Compound; Symmetry; Functional; Remark; Result; observed
orthorhombic SbSBr; #62; OFR2; -; ΔE_f -0.5 eV per atom; -
cubic CaF2; #225; LDA; of the electrons alone, at long wavelengths; "index of refraction 1.54; birefringence Δn 0.000"; "refractive index = 1.434 (average index); CaF2 (Fm-3m): size of the birefringence = 0.0025 (evaporated film, from columnar microstructure, optic axis normal to film)"
Heusler Ru2HfSn; #225; HSEsol; -; lattice parameter along the a axis 6.338 Å; -
perovskite NaMnF3; -; vdW-DF-cx; in its own antiferromagnetic order; net magnetic moment μ 0.0 Bohr magnetons per atom; -